DFT results

At the r2SCAN+rVV10 level, a loss peak (mostly the bend of CH bonded to two C and Ru) in the infrared difference spectrum (after less before, reacting groups only, field normal to the surface, 20 cm-1 line width) of the step O-H* + O-Ru(C5H5)* → (O)2Ru* + CpH (earlier: RuCp2 binds at O-H and loses Cp as CpH) on amorphous SiO$_2$ surface model (OH coverage = 4.1 nm⁻²) (1.5 nm² supercell) (remark: such values missed their lab check in r2SCAN+rVV10; one small patch, and a learned potential made the glass; the product may have lower forms) shows a harmonic wavenumber of 1414 cm-1.